Task: estimate the r2SCAN result for a Si dangling bond (backed by three O) with added H near the interface of SiO2 on Si0.75Ge0.25(110) strained to Si (4.3 Å into the amorphous SiO2 from interface 2) (remark: one site in one model; a lower structure may be missing; the same calculation in HSE06 missed its lab check).
Answer: dissociation energy for release of a free H atom, defect charge q = 0 in both initial and final states 4.25 eV, Eb vs. free H atom (EF = EV of Si0.75Ge0.25, positive when bound) 3.96 eV, Eb vs. free H atom (EF = Ev + Eg/2 in Si0.75Ge0.25, > 0 if bound) 4.24 eV and energy cost of removing the bound H as a free atom with EF at the conduction band edge of Si0.75Ge0.25 4.25 eV

Q: What does r²SCAN+rVV10 give for 2-atom antimony nucleus on α-cristobalite SiO2(101) bearing 4.9 single (non-geminal) silanols per nm² (unreacted with the surface) (remark: this method missed its lab check)?
A: The energy of the heaped or upright form less the flat-lying form is 0.08 eV.

Q: What does PBEsol on r²SCAN+rVV10 geometries give for an unsupported (001) thin film of β-phase (C2/m) Ga2O3 with a thickness of 6 cation layers (indexed on a 12.2 × 3.0 × 5.8 Å cell, 2×1 cell, with 1 NH3 taken up on each face per 37 Å² cell) (remark: not checked against measurements; sensitive to the arrangement of H)?
A: The absolute vacuum-level difference between the two surfaces is 0.00 eV.

Task: estimate the r²SCAN+rVV10 result for HNMe2 adsorbed on bare C54-TiSi2(001) (coverage 0.64 per nm², intact) (remark: the thin slab distorts; the surface is metastable, as it has a lower form).
Answer: total Bader charge summed over the adsorbate atoms, net of nuclear charge 0.00 e and ΔΦ -0.54 eV

Q: What does rev-vdW-DF2 give for the reaction Ni(iPr-amd)2* → Ni(CH3CH(CH2)NC(CH3)NCH(CH3)CH3)(iPr-amd)* + H* on Al/Ni-terminated NiAl(110) precovered with 7.3 CH3 per nm² (1.64 nm² cell, iPr-amd: N,N'-diisopropylacetamidinate) (remark: this method missed its lab check on clean surfaces' barriers; the clean surface was searched harder than the layer; it binds differently on the clean surface)?
A: The transition-state energy relative to that on the clean surface, both referenced to the gas phase is 1.88 eV.

Q: What does scalar-relativistic LDA give for an isolated pair of neutral K and Ge atoms (lowest electronic state found, relative to the separate atoms) (remark: not checked against measurements)?
A: The interaction energy ΔE_int at 1.8 Å is 4.036 eV, the interaction energy ΔE_int at 2 Å is 1.610 eV, the interaction energy ΔE_int at 2.2 Å is 0.100 eV, the interaction energy ΔE_int at 2.4 Å is -0.918 eV and the interaction energy ΔE_int at 2.6 Å is -1.445 eV.

Q: What does PBE0-D3(BJ) on r²SCAN+rVV10 geometries give for the reaction Nb-O + H2O → Nb-OH + H-O of one molecule with one Nb-O bond in Nb2O5 (amorphous) (mean over 3 typical bonds) (remark: barely checked against measurements; a learned potential made the glass; probably about 0.2 eV too low, to judge by coupled cluster on molecules; the search is unsure in glasses with a metal; at some sites the attacked bond doesn't fully break)?
A: The transition-state energy relative to the gas-phase molecule and pristine glass is 0.74 eV.

Task: estimate the transition-state theory on RPBE with r²SCAN+rVV10's prefactor result for a single Mo adatom on Mo(110) with Ag in a quarter of its top layer (remark: not checked against measurements; the added element's arrangement is assumed; the prefactor is assumed, and may be tenfold off).
Answer: single-path rate of place exchange between adatom and surface atom at 25 °C 2.2e-07 s⁻¹, single-path rate of place exchange between adatom and surface atom at 100 °C 0.0019 s⁻¹, single-path rate of place exchange between adatom and surface atom at 250 °C 56 s⁻¹ and single-path rate of place exchange between adatom and surface atom at 400 °C 17000 s⁻¹

Q: What does PBE0-D3(BJ)//ωB97X-D3(BJ) give for the reaction MoCl2Br3(g) + e⁻ → MoClBr3⁻(g) + Cl(g) (remark: not checked against measurements)?
A: The thermodynamic threshold (T = 0 K) is -0.94 eV.

Task: estimate the HSE06 on r²SCAN+rVV10 geometries result for niobium and nitrogen co-doped monoclinic ZrO2 (P21/c) with cation-site and anion-site dopant fractions of 12.5% and 6.25% respectively (stress-free, one quasi-random Zr28Nb4O60N4 cell) (remark: not checked against measurements).
Answer: energy difference from the polar Pca2_1 phase, E − E(Pca2_1) -73.2 meV per formula unit

Q: What does r²SCAN+rVV10 give for a C atom (in C2H5O2; bonded to 3 H and C) of reacted acetic acid (turned into C2H5O2 (with H from the slab, on Si)) on (110) face of silicon whose topmost atoms each carry a single hydrogen atom (coverage 0.80 per nm²) (remark: other products may be lower)?
A: The d_C-H is 1.09 Å, the d(C–C) is 1.51 Å and the perpendicular height above the outermost heavy atom of the adsorbate-free substrate is 3.5 Å.

Task: estimate the r2SCAN result for H hopping between interstitial positions in C (carbon) [Fd-3m, no. 227] (path: the lowest for long-range travel, charge +1).
Answer: migration energy 0.20 eV

Task: estimate the optB88-vdW//rev-vdW-DF2 result for the reaction O2* → 2 O* on Si-terminated MnP-type RhSi(011) (axes b < a < c) (remark: not checked against measurements).
Answer: reaction energy relative to isolated adsorbed species, without coadsorbate interactions -2.36 eV

Q: What does ωB97M-V//ωB97X-D3(BJ) give for gaseous SiCl3OSiCl2 (remark: not checked against measurements)?
A: The ionization energy (adiabatic, cation rearranged) is 7.03 eV.

Task: estimate the r2SCAN result for a Ga atom (bonded to 4 O; 3.73 Å from the defect) at an O vacancy holding two H (charge +2; as one H on metal and a hydroxyl; the missing O was bonded to 4 Zn; nearest metals Zn at 2.0 Å, Zn at 2.3 Å, Zn at 2.3 Å, Zn at 2.3 Å and Zn at 3.5 Å) in amorphous 1:1:4 indium-gallium-zinc oxide (remark: such values missed their lab check; a learned potential made the glass).
Answer: ⁷¹Ga QCC (C_Q) 16.3 MHz and electric-field-gradient (EFG) asymmetry η 0.70

Task: estimate the r2SCAN result for a Zn atom (bonded to 4 O; to 5 O without the defect; 2.56 Å from the defect) at an O vacancy (charge 0; the missing O was bonded to 2 In and 2 Zn; nearest metals In at 1.4 Å, Zn at 1.8 Å, Zn at 2.6 Å, In at 2.6 Å and Zn at 3.1 Å) in amorphous In-Ga-Zn oxide (In:Ga:Zn = 5:1:3) (remark: not checked against measurements; a learned potential made the glass; with the core hole its sign may differ).
Answer: initial-state Zn 1s core-level shift (CLS) from the mean Zn binding energy in the defect-free film 0.28 eV and initial-state Zn 1s core-level binding energy shift relative to the same atom in the defect-free structure 0.57 eV

Task: estimate the rev-vdW-DF2 result for the reaction Ru(acac)2(CO)2(g) + 8 O2(g) → Ru(s) + 10 CO2(g) + 2 CO(g) + 7 H2(g) (acac: acetylacetonate) (remark: this method missed its lab check, putting depositions too far uphill).
Answer: ΔEel for the reaction -27.88 eV, reaction free energy ΔG(T = 200 °C, pi = 1 bar for each gas) -35.12 eV, reaction free energy ΔG(T = 300 °C, pi = 1 bar for each gas) -36.36 eV and reaction free energy ΔG(T = 400 °C, pi = 1 bar for each gas) -37.61 eV

Task: estimate the r2SCAN result for an O atom (bonded to 3 In; to 3 In and 1 Ga without the defect; 2.56 Å from the defect) at an O vacancy holding one H (charge +1; as H on metal; the missing O was bonded to 4 In; nearest metals In at 2.0 Å, In at 2.4 Å, In at 2.5 Å, In at 2.6 Å and In at 3.2 Å) in amorphous In-Ga-O with In:Ga = 3:1 (remark: such values missed their lab check; a learned potential made the glass).
Answer: ¹⁷O C_Q 3.24 MHz and electric-field-gradient (EFG) asymmetry η 0.42

Q: What does RPBE give for Mg at the Cu(111)/TaN(0001) coincidence interface with N-terminated WC-type TaN (one solute atom per 0.66 nm², matched at 4:3 surface cells, rotated by 30°, TaN strained by -0.6% and -0.6%) (remark: the same calculation in r2SCAN missed its lab check; an idealized interface, with no sites tried inside the TaN; the fracture surfaces are metastable)?
A: The solute-induced change in the work of separation per solute atom in the Rice-Wang model, solute on the Cu side after fracture (negative = embrittling) is 0.77 eV.

Task: estimate the PBEsol result for a 3-atom W cluster on bare bixbyite In2O3(111) (lowest form found, including any reaction with the surface) (remark: the same calculation in r2SCAN+rVV10 missed its lab check; may include a change of the surface itself; it reacts with the surface, and a lower structure may well be missing).
Answer: island binding energy per atom with respect to well-separated adatoms (> 0 if bound) -0.55 eV, energy per atom relative to the bulk metal 1.16 eV and cohesive energy per atom of the adsorbed cluster, including its bonding to the surface, vs. free atoms (positive = bound) 7.98 eV

Q: What does r²SCAN + transition-state theory give for oxygen vacancy in low-density amorphous InGaZnO4 (5.53 g/cm³) (mean over samples) (remark: a learned potential made the glass; not checked against measurements)?
A: The lg(D / cm² s⁻¹) at 100 °C for q = +2 is -20.4, the lg(D / cm² s⁻¹) at 200 °C for q = +2 is -16.4, the lg(D / cm² s⁻¹) at 300 °C for q = +2 is -13.9 and the lg(D / cm² s⁻¹) at 400 °C for q = +2 is -12.1.

Task: estimate the r²SCAN+rVV10 result for B2H6 on clean Si0.5Ge0.5(100), p(2×2) reconstruction with asymmetric (buckled) dimers (coverage 0.82 per nm², intact) (remark: one random arrangement of the alloy).
Answer: total Bader charge summed over the adsorbate atoms, net of nuclear charge -0.04 e and adsorption-induced vacuum level shift -0.38 eV

Q: What does r²SCAN+rVV10 give for the reaction Si-O + H2 → Si-H + H-O of one molecule with one Si-O bond in hydrogen-free a-SiOC containing 9 at.% carbon (Si42C10O64 cell) (at one 1.61 Å bond picked as typical, with the attacked Si bonded to 4 O, and the leaving O to 2 Si at an angle of 121° to the bond) (remark: not checked against measurements; the glass is a bond-switching model)?
A: The E(pre-reaction complex) − E(empty glass) − E(free molecule) is -0.13 eV.

Q: What does r2SCAN give for an isolated [100] nanowire with a diameter of 1.25 nm, made of NbAs (niobium arsenide) [I41md, no. 109] (24 atoms per repeat, as Nb12As12, 300 K, current along the wire, by projection on atomic spheres) (remark: partly reconstructed from the ideal cut; magnetic here, unlike the bulk, perhaps spuriously; functionals differ widely on its moments; its moments gain little, and may vanish with more k-points)?
A: The relative contribution of under-coordinated atoms to the ballistic conductance is 56.0 %.

Task: estimate the PBEsol on rescaled r²SCAN geometries (VASP) result for beryllium on a gallium site at an antiphase domain boundary lying on (110) in GaAs (gallium(III) arsenide) [F-43m, no. 216] (after sliding sideways from the ideal structure, charge -1) (remark: not checked against measurements).
Answer: ΔE_seg (site adjacent to the fault plane, nearest position, negative = segregation favored) 0.236 eV and segregation energy at the lowest-energy site near the fault (negative = bound) -0.007 eV

Q: What does HSE06 ΔSCF on r²SCAN geometries give for the C-O pair (C_{Si}–O_{C}) in 4H-silicon carbide (4H polytype, charge 0, on the Si site with 4 C at 1.88 to 1.89 Å and the C site with 4 Si at 1.88 to 1.90 Å, atom: C with 3 C at 1.60 to 1.61 Å, part of the defect) (remark: such values missed their lab check)?
A: The C 1s core-level binding energy shift relative to the average over C sites in the perfect crystal is 0.98 eV.

Q: What does r²SCAN with semicore states give for an O atom (bonded to 2 In and 2 Zn at 1.94 to 2.32 Å) (the higher in coupling of 2 such) in amorphous 2:1:3 indium-gallium-zinc oxide (defect-free, quenched sample 2) (remark: such values missed their lab check; a learned potential made the glass)?
A: The ¹⁷O C_Q is -1.30 MHz.

Q: What does transition-state theory on r²SCAN+rVV10 give for the reaction O-H* + EtI → O-C2H5* + HI (EtI = iodoethane) on amorphous Al2O3 surface bearing 7.2 OH groups per nm² (1.11 nm² cell, gas at 10 Pa) (remark: this method missed its lab check on sticking probabilities; one patch of a glass that a learned potential made; other bonds change too; the slab has a lower form)?
A: The log10(r_net / s⁻¹) per site at 150 °C, competing reactions neglected is -2.5, the log10(r_net / s⁻¹) per site at 250 °C, competing reactions neglected is -2.1, the log10(r_net / s⁻¹) per site at 350 °C, competing reactions neglected is -1.8 and the log10(r_net / s⁻¹) per site at 450 °C, competing reactions neglected is -1.6.

Task: estimate the ωB97M-V/SMD//B3LYP-D4 with 12 explicit outer waters plus a DLPNO-CCSD(T) correction found without them result for the dissociation of aqueous [Ge(C2H3O2)(OH)3(H2O)] into H⁺ and [Ge(C2H3O2)(OH)4]⁻ (ligand, in any protonation state: acetate) (remark: the same calculation in ωB97M-V/SMD missed its lab check; the method's mean absolute error on like measurements is 1.9 log units).
Answer: pK_a at 25 °C 3.3

Q: What does HSE06 give for interstitial H in polar orthorhombic hafnia [Pca21, no. 29] (charge 0, spin 1/2, about C1 symmetry, nucleus: O with 4 Hf at 2.11 to 2.27 Å, 2.62 Å from the atom with the most spin) (remark: this charge is never the stable one; the electron may be partly the host's own)?
A: The ¹⁷O A-tensor eigenvalue of smallest magnitude is -14.5 MHz, the ¹⁷O HFC principal value Aii (second largest in magnitude) is -14.7 MHz, the ¹⁷O HFC principal value Aii (greatest in magnitude) is -40.2 MHz and the core spin-polarisation contribution to A_iso(¹⁷O) is 6.22 MHz.

Task: estimate the r²SCAN ΔSCF on r²SCAN+rVV10 geometries result for an F atom (in F4S, which has no bond to the surface; bonded to S; accepting an H bond from O; one of 2 alike) of reacted SF6 (split into F4S (with no bond to the surface) and 2 × F (on Ti)) on TiN(111), with a full layer of O in the places of the next N, and H on one O in three (coverage 1.08 per nm²) (remark: not checked against measurements; an idealized termination; other products may be lower).
Answer: F 1s initial-state shift vs. S-bound F in SF6(g), adsorbate-free surface work function added -2.88 eV

Task: estimate the binary-encounter-Bethe (BEB) theory on Hartree-Fock orbitals with an ωB97M-V threshold result for gaseous InMe2(SiMe3) (name: dimethyl(trimethylsilyl)indium) (remark: not checked against measurements).
Answer: 10 eV total electron ionisation (EI) cross-section 0.560 Å², 12 eV total electron ionisation (EI) cross-section 1.42 Å², 15 eV total electron ionisation (EI) cross-section 3.41 Å², 20 eV total electron ionisation (EI) cross-section 8.69 Å², 30 eV total electron ionisation (EI) cross-section 15.8 Å² and 50 eV total electron ionisation (EI) cross-section 21.5 Å²